Q: What does r²SCAN give for Ti at the Σ5 (001) twist GB in fcc Cu (one solute per 0.64 nm² of GB, occupying the most loosely packed Cu site) (remark: this method missed its lab check)?
A: The impurity segregation energy with respect to the substitutional position in bulk Cu (negative = attractive) is -0.29 eV.